With DFT-HSE06, we obtain for a (010) film of SrLa5Ag6 (about 8 Å thick ({110} on the underlying cubic axes), with Mg for the outermost Ag) a calculated VBM–CBM gap of 0.00 eV.

Calculations on ordered Mo₀.₇₅W₀.₂₅S₂ [Imm2, #44] with HSE06+D3(BJ) yield a calculated VBM–CBM gap of 1.41 eV.

With DFT-r2SCAN, we obtain for a (010) thin film of Ca3 Cu1 Pd1 (thickness: approx. 8 Å, indexing: ordered cell) a calculated VBM–CBM gap of 0.00 eV.

With HISS, we obtain for Ag1 La1 O1 Se1 (100) [P4/nmm, #129] (film thickness 8.2 Å) a calculated VBM–CBM gap of 2.11 eV.

Calculations on full-Heusler TiNi₂Sn (110) (film thickness 4.3 Å) with WC yield a calculated VBM–CBM gap of 0.00 eV. As measured, bulk TiNi2Sn (Heusler, Fm-3m) has a band gap of 0 eV (a metal, no gap).

Calculations on a (100) thin film of Ca1 Pd2 Sn1 (thickness ≈ 8 Å, indices referred to the ordered cell, Al substituted for the outermost Sn) with DFT-HSE06 yield a calculated VBM–CBM gap of 0.00 eV.

Calculations on Co1 Cu1 Si1 [P-62m, #189] with SCAN+rVV10 yield a calculated VBM–CBM gap of 0.00 eV.

Calculations on In2 La4 O1 (100) [I4/mmm, #139] (film thickness 4.9 Å) with DFT-HSE06 yield a calculated VBM–CBM gap of 0.00 eV.

Calculations on Sc2 Te3 (0001) [R-3c, #167] (film thickness 9.9 Å) with optPBE-vdW yield a calculated VBM–CBM gap of 0.81 eV.

With HSE12, we obtain for Br1 Po1 Rh1 [C2/m, #12] a calculated VBM–CBM gap of 1.50 eV.

With DFT-HSE06, we obtain for LaRuFeSi2 [I-4m2] a calculated VBM–CBM gap of 0.00 eV.

Calculations on the (100) surface of SrMgAu5 [I-4m2] (3.6 Å film) with DFT-r2SCAN yield a calculated VBM–CBM gap of 0.00 eV.

With DFT-HSE06, we obtain for orthorhombic AgInSe₂ a calculated VBM–CBM gap of 1.11 eV. In experiments on AgInSe2 (chalcopyrite, I-42d), the band gap is 1.24 eV.

Calculations on Ni5Cu4 [I4/mmm] with HSE12s yield a calculated VBM–CBM gap of 0.00 eV.

Calculations on Ag1 La1 Pd1 Sn2 (100) [P4/nmm, #129] (film thickness 4.6 Å) with DFT-HSE06 yield a calculated VBM–CBM gap of 0.00 eV.

Calculations on a (10-10) thin film of Ga1 La1 Ni2 (thickness ≈ 11 Å, indices referred to the ordered cell, Y substituted for the outermost La) with DFT-HSE06 yield a calculated VBM–CBM gap of 0.00 eV.